{"compound": "rhombohedral Cs₄BeAs₂", "space_group": "#166", "method": "PET-OMat-S+D3(BJ) (machine-learned potential)", "remark": "without LO-TO splitting", "highest optical phonon frequency at Γ [cm⁻¹]": 764}
{"compound": "Y2PBi", "space_group": "P4/nmm", "method": "DFT-HSE06", "remark": "without LO-TO splitting", "highest optical phonon frequency at Γ [cm⁻¹]": 334}